Computed values

CsCl-type LiAg (#221) / PBE / formation energy from the elements -0.2 eV/atom
HfZrO4 (#11) / RPBE (remark: doubtful: it includes the strain energy of another functional's geometry) / formation energy from the elements -3.2 eV/atom
zinc-blende GaSb (F-43m) / PBEsol / formation energy from the elements -0.1 eV/atom [measured: formation enthalpy = -41.7 kJ/mol (ZnS type, 298 K)]
ZrSiC2 (#186) / optB88-vdW (remark: doubtful: it includes the strain energy of another functional's geometry) / formation energy from the elements -0.1 eV/atom
InGaSeTe (#160), 2D sheet, 1-layer-thick film / PET-OMAD-S+D3(BJ) (machine-learned potential) / formation energy from the elements -0.2 eV/atom
double perovskite Ba2CaMoO6 / PW91 (remark: doubtful: it includes the strain energy of another functional's geometry) / formation energy from the elements -2.8 eV/atom
TiMoS4 (#8), 2D sheet, 1-layer-thick film / LDA (remark: doubtful: it includes the strain energy of another functional's geometry) / formation energy from the elements -1.1 eV/atom
LaYCl6 (#174) / r2SCAN (remark: doubtful: it includes the strain energy of another functional's geometry) / formation energy from the elements -2.7 eV/atom